DFT results

* bixbyite In2O3 (Ia-3), vacancy of O, charge +1, spin 1/2, about C1 symmetry, nucleus: In with 5 O at 2.10 to 2.18 Å, 4.12 Å from the atom with the most spin: DFT-HSE06 (remark: probably depends on the cell's size) ¹¹⁵In nuclear quadrupole coupling constant 310 MHz, quadrupole asymmetry parameter 0.13, spin density integrated over the atom's Voronoi cell 0.067 electrons, atomic s spin population ρs (PAW sphere) 0.015 electrons, p-orbital spin population in the atom's PAW sphere 0.005 electrons, d-orbital spin population in the atom's PAW sphere 0.003 electrons
* InGaZnO4 (P2/m), vacancy of O next to a vacancy of Zn, Ga and Zn ordered in rows, charge +1, spin 1/2, on the O site with 2 Ga and 2 Zn at a mean 1.99 Å, about C1 symmetry, nucleus: In with 6 O at 2.13 to 2.23 Å, 2.22 Å from the atom with the most spin: r2SCAN on HSE06 geometries ¹¹⁵In nuclear quadrupole coupling constant 184 MHz, spin density integrated over the atom's Voronoi cell -0.006 electrons